- (0001)-oriented wurtzite Al$_{0.67}$Sc$_{0.33}$N between short-circuited titanium-terminated TiN(111) electrodes, 8 cation planes, ordered alloy, zigzag minority-cation chains, rock-salt TiN matched to film, abrupt, single domain, Pt-for-metal swap in the first electrode plane at the top interface, polarized away from the top interface: TASK on r²SCAN+rVV10 geometries (remark: not checked against measurements; the electrode is strained by up to 5.6%; an electrode reconstructed) n-type barrier-height shift at the top interface compared with the unmodified one 1.13 eV
- short-circuited Ru(0001)/Pca2_1-Hf$_{0.5}$Zr$_{0.5}$O$_{2}$(111)/Ru(0001) heterostructure, thickness 6 cation planes, ordered alloy, hcp Ru electrodes strained onto the film, abrupt single-domain, P with respect to cubic fluorite, top interface with its first electrode layer replaced by Pt, P directed toward the top: LDA on r²SCAN+rVV10 geometries (remark: not checked against measurements) n-type barrier-height shift at the top interface compared with the unmodified one 0.08 eV
- a shorted capacitor of wurtzite Al0.67Sc0.33N (0001) between Pt(111) electrodes, 8 cation planes thick, ordered alloy with zigzag chains of the rarer cation, fcc Pt strained to fit the film, abrupt single-domain model, with Ti in place of the metal of the electrode's first plane at its top interface, polarized toward the top interface: r²SCAN+rVV10 (remark: not checked against measurements; an electrode reconstructed) n-type barrier-height shift at the top interface compared with the unmodified one -1.37 eV